Simulation summary

Formula; Space group; System; Method; Remark; Result
elemental ruthenium (Ru); P63/mmc, No. 194; solute element Si at the (0001)-oriented free surface, Si substituting for a mid-terrace surface Ru atom, one per 8.1 Å of step, close-packed A step (square microfacet), unreconstructed vicinal (01-19) surface, alternating A and B steps, mean terrace width 10.5 Å; GGA-PBEsol; converged only to about 0.04 eV; change in the work function from the clean surface's -0.02 eV
SrTiO3-based perovskite alloy with 1 La on the Sr sublattice and 1 Al on the Ti sublattice per 4 formula units; -; film orientation: (110), in-plane lattice: clamped to SrRuO3, space group: P1, configuration: lowest in energy found; GGA-PBEsol; "not checked against measurements; for one orientation of the dopants"; calculated band gap 2.05 eV
AlMe2Cl adsorbed on amorphous Si2N2O with 1.7 NH2, 3.4 OH and 3.4 NH per nm²; -; intact molecule, surface coverage 0.85 nm^-2; r²SCAN+rVV10; "not checked against measurements; one small patch, and a learned potential made the glass; counts from the monomer, though the vapour can be largely dimers; the surface is metastable, as it has a lower form"; adsorption energy (negative if bound) -1.64 eV
MoCp(CO)2(NO) adsorbed on Mo(321); -; -; r²SCAN+rVV10//rev-vdW-DF2; the same calculation in rev-vdW-DF2 missed its lab check; "adsorption energy (negative if bound) -7.08 eV; formation energy (against Mo(s), CH4(g), H2O(g), NH3(g) and H2(g)) 6.36 eV"
a-Si3N4 with 4.3 NH2/nm² and 4.3 NH/nm²; -; "MoCl5 adsorbed on a full inhibitor layer of dichlorodimethylsilane (bound by SiMe2Cl2 + H* → SiC2H6Cl* + HCl; 2.6 per nm²), less one molecule per cell,, 1.16 nm² slab cell, gas phase at 10 Pa"; transition-state theory on r²SCAN+rVV10; "not checked against measurements; one patch of a glass that a learned potential made; the slab has a lower form; with estimated vibrations"; log10 of the equilibrium fractional coverage by the intact molecule, ignoring reactions (400 °C) -6.1
diamond cubic elemental silicon; -; germanium–vacancy pair (Vac_{Si}–Ge_{Si}), net spin moment: 0 μB for charge 0, 1 μB for charge -1, metastable defect configuration for charge -1; HISS + one-dimensional multiphonon theory with HSE06 coupling; "the spin is unsure; a lower electronic state was found; from an extrapolated curve; such values missed their lab check badly, and real capture can be far faster"; direct multiphonon capture cross-section at 300 K (electron capture at charge 0) 3.2e-16 cm²
rearranged fluorinated wurtzite-type ZnO(10-10) with surface F, after 2-for-1 replacement of oxygen by fluorine (4.5 O replaced per nm²); -; 1.34 nm^2 surface supercell; r²SCAN+rVV10; a rebuilt layer, which a real surface needn't reach; "mean Bader charge before the modification (surface Zn bonded to 1 F of the added atoms) 1.32 e; mean Bader charge after the modification (surface Zn bonded to 1 F of the added atoms) 1.37 e; mean length of the intact back bonds to F, O before the modification (surface Zn bonded to 1 F of the added atoms) 1.964 Å; mean length of the intact back bonds to F, O after the modification (surface Zn bonded to 1 F of the added atoms) 1.956 Å"
stepped Rh(211) with one Rh atom at a depth of 2.2 Å replaced by C; -; C shifts off the site during geometry optimization; BEEF-vdW on rescaled rev-vdW-DF2 geometries; "the same calculation in rev-vdW-DF2 missed its lab check on pure metals; metastable, as a structure with a displaced host atom lies lower"; "substitution energy (C taken from gaseous CH4 minus 2 H2, Rh returned to solid Rh) 2.34 eV; segregation energy (from the like site 4.5 Å deep, negative if this site is favored) -1.12 eV"
Σ11 (332)[1-10] symmetric tilt grain boundary in rock-salt TaC; -; -; RPBE; "not checked against measurements; a lower structure may exist"; work of separation 4.45 J/m²
supported Ni_2 cluster on bare TiN(111), Ti-terminated; -; lowest-energy 2D structure, lying flat; GGA-PBEsol; "the program warned about an electronic state; the slab's magnetism may be an artefact"; "shortest Ni-Ni distance within the cluster 2.58 Å; shortest distance to a surface Ti atom 2.36 Å; net Bader charge on the cluster -1.54 e; net Hirshfeld spin moment on the cluster 0.2 μB; adhesion energy against the free cluster frozen in this shape (positive if bound) 8.31 eV"
HfO2(-111) (monoclinic, hydroxylated, terminal OH 2.3/nm², bridging OH 2.3/nm²); -; "band of the C-O stretch of CO bonded to Mo (the higher in wavenumber of 2 such; one mode per cell) at the reacting site after the step Mo(CO)6 → Mo(CO)5* + CO, supercell cross-section 1.3 nm²"; GGA-PBEsol; "such values missed their lab check in r2SCAN+rVV10; the product may have lower forms"; harmonic wavenumber 2084 cm-1
InGaZnO4 in a low-density amorphous state at 4.75 g/cm³; -; "O atom (bonded to 2 Ga and 1 Zn; 3.02 Å from the defect) at an O vacancy holding two H (charge +2; as one H on metal and a hydroxyl; the missing O was bonded to 1 In and 3 Zn; nearest metals Zn at 1.9 Å, In at 1.9 Å, Zn at 2.0 Å, Zn at 3.1 Å and Zn at 3.2 Å)"; HSE06 on r²SCAN geometries; "such values missed their lab check; a learned potential made the glass"; quadrupole coupling C_Q of ¹⁷O 5.45 MHz
S-segregated Ir(111)/Ti(0001) coincidence interface; -; 1 solute per 1.02 nm², 16:13 surface unit cell match, twist angle 13.9°, Ti strain 2.7% and 2.7%; r²SCAN; "not checked against measurements; an idealized interface, with no sites tried inside the Ti; the interface's composition is only metastable; a lower structure may exist; a lower, rearranged form isn't counted"; segregation energy from a substitutional site in bulk Ir (negative if bound) (most stable site) -1.56 eV
gas-phase reaction e + TiCl3(O2CH) → TiCl3 + O2CH⁺ + 2e with rearrangement of the cation; -; -; PBE0-D3(BJ)//ωB97X-D3(BJ); not checked against measurements; thermochemical threshold energy at 0 K 11.45 eV
wurtzite AlN; P63mc; C on Al's site, charge +1, C3v symmetry, local vibrational mode: the only one, mostly of atoms other than the defect's C, in a phonon gap; r²SCAN; its lab check passed, but had no case like this; "harmonic wavenumber 601 cm-1; harmonic wavenumber (¹³C in place of ¹²C at the defect's C) 599 cm-1; harmonic wavenumber (¹⁵N in place of ¹⁴N at an N 1.57 Å from the defect's C) 597 cm-1"
α-cristobalite SiO2(101) surface with 4.9 single silanol groups per nm²; -; band of the Mo-Cl stretch of Cl bonded to Mo (one mode per cell) at the reacting site after the step O-MoCl4* + H2O + H2O → O-MoCl3(OH)* + HCl + H2O (earlier: MoCl5 binds at O-H and loses Cl as HCl), supercell cross-section 1.6 nm²; rev-vdW-DF2; the product may have lower forms; mean length of the stretching bonds 2.265 Å